Simulation summary

We ran PBEsol on HSE06 geometries on an O dangling bond (backed by one Si) (charge -1; 0.8 Å into the amorphous SiO2 from the interface; nearest its centre are O at 0.0 Å, Si at 1.5 Å and O at 3.0 Å) in a stack of Si(111)–SiO2 interface model 2 (remark: atoms' shifts narrowly missed their lab check; one small model of the interface) and found that its initial-state ΔBE(O 1s) due to the defect (avg. of 2 atoms, 3.4 Å from defect center) is -0.39 eV, its defect-induced initial-state Si 2p CLS of a single atom at 3.7 Å from the centre of the defect is -0.34 eV, its defect-induced initial-state O 1s binding-energy shift for one atom 3.8 Å from the defect center (lower-valued of 2 site types at that distance) is -0.51 eV, its defect-induced O 1s BE shift without final-state effects (mean of 2 atoms 3.8 Å from the defect center, higher signed value of the 2 site types there) is -0.36 eV, its defect-induced initial-state Si 2p CLS of a single atom at 4.0 Å from the centre of the defect is -0.37 eV and its defect-induced initial-state O 1s CLS of a single atom at 4.1 Å from the centre of the defect is -0.33 eV.
When the reaction (MeCp)* → cyclo[C(CH2)CHCHCHCH]* + H* on Si-terminated HfSi(210) (axes b < c < a) is calculated with r²SCAN+rVV10//rev-vdW-DF2 (remark: the same calculation in rev-vdW-DF2 missed its lab check), the E_TS − E_IS, with the adsorbed reactant as initial state is 1.10 eV.